DFT results

When HfTa₂O₆ in P3̄m1, #164 is calculated with MACE-MPA-0 (machine-learned potential) (remark: doubtful: it relaxed to a cell whose proportions differ from the given one's by over 8%), the lowest optical phonon at the zone centre (negative if imaginary) is 61.16 cm⁻¹.
We ran GGA-PBEsol on CdZnSeTe in P3m1 (+1.6% uniaxial strain along [11-20], other dimensions held) and found that its lowest optical phonon at the zone centre (negative if imaginary) is 39.26 cm⁻¹.
When hexagonal close-packed ruthenium (under biaxial strain of +2.25% in the (0001) plane) is calculated with GGA-PBEsol, the lowest optical phonon at the zone centre (negative if imaginary) is 194.3 cm⁻¹.
We ran GGA-PBE on lithium niobate-type magnesium titanate and found that its lowest optical phonon at the zone centre (negative if imaginary) is 235.0 cm⁻¹, its mean electronic relative permittivity is 5.035, its long-wavelength refractive index (mean over directions) is 2.244 and its birefringence (extraordinary less ordinary index) is -0.133. As measured, MgTiO3 (geikielite (hexagonal), R-3) has a refractive index of 2.19 (mean index).
When PtSiCSn in R3m, #160 (under 4 GPa) is calculated with rev-vdW-DF2, the lowest optical phonon at the zone centre (negative if imaginary) is 89.12 cm⁻¹.
We ran GGA-PBEsol on tetragonal strontium magnesium molybdate (uniaxial [100] strain of -1.2%) and found that its lowest optical phonon at the zone centre (negative if imaginary) is 31.76 cm⁻¹.
When SnFCl in P4/nmm, #129 is calculated with r²SCAN, the lowest optical phonon at the zone centre (negative if imaginary) is -88.16 cm⁻¹.
We ran GGA-PBEsol on hexagonal chromium disilicide (uniaxial [0001] strain of +3%) and found that its lowest optical phonon at the zone centre (negative if imaginary) is 202.7 cm⁻¹.